First-principles data

In experiments on SiC (4H, P63mc), the band gap is 3.26 eV (indirect). Within HSE06, trigonal SiC (P3m1) is found to have a calculated band-gap energy of 2.7 eV.

Within PBE, orthorhombic Fe5CoB6 (Amm2) (+1.2% isotropic strain within the (100) plane) is found to have a calculated band-gap energy of 0.0 eV.

Within rev-vdW-DF2, tetragonal NaPdCdGa2 (P4/nmm) (in the unit cell of SrPdCdGa2) is found to have a calculated band-gap energy of 0.0 eV.

Experimentally, HfO2 (phase not stated) has a band gap of 6.0 eV (gate dielectric). Within PBE, trigonal HfO2 (P3121) is found to have a calculated band-gap energy of 4.6 eV.